Co₂SiTi (#225) | DFT (PBEsol) (remark: without LO-TO splitting) | highest optical phonon frequency at Γ 327 cm-1
Hf₂O₇Sc₂ (#12) | hybrid DFT (HSE06) | average Sc-site bond length (6 nearest neighbors) 2.163 Å
HgSe₂Zn (#8), pressure: 1 GPa | hybrid DFT (HSE06) | calculated band gap 0.97 eV
NiAs-type BaO (P63/mmc), -2.4% uniaxial strain along [1-100] | DFT (PBEsol) | E_strain 2.803 meV atom⁻¹ | uniaxial stress (tension positive) -1.744 GPa
AgAlTaTi (#47) | DFT (PBEsol) (remark: doubtful: it relaxed to a cell whose proportions differ from the given one's by over 8%) | cell volume per atom 16.2 Å^3/atom
Ag₃Al₂La₂Ni (#156) | OFR2 (remark: doubtful: it includes the strain energy of another functional's geometry) | E_form -0.33 eV per atom
MnCo2Al (Fm-3m), +0.8% biaxial strain in the (001) plane | DFT (r2SCAN) | ρ 7.258 g/cm^3 | average nearest-neighbor distance 2.458 Å | shortest Al–X distance (X in the first shell) 2.458 Å | longest Al–X distance (X = first-shell neighbor) 2.458 Å | out-of-plane strain normal to (001) -0.818 %
AuFRb₂ (#63) | WC | lowest optical phonon frequency at Γ (imaginary shown as negative) -62.32 cm-1
Mn₃Nb₂Sn (#166) | r2SCAN+rVV10 | density of states within about 0.2 eV of the Fermi energy 0.731 states/eV per atom | DOS spin polarization near E_F -4.56 % | largest local spin magnetic moment μ_spin 2.569 μB
Cd₃HgSe₄ (#215) | DFT (r2SCAN) (remark: doubtful) | lattice thermal conductivity at 300 K, averaged over x, y and z 1.981 W/(m·K) | orientation-averaged phonon thermal conductivity at 300 K for isotopically pure material 1.997 W/(m·K)
SbSeY₂ (#123) | SCAN | cell volume per atom 26.7 Å^3/atom
CaCu₄Pd (#216), lattice fixed to that of CaPdAg₄ | HISS (remark: without LO-TO splitting) | highest optical phonon frequency at Γ 138 cm-1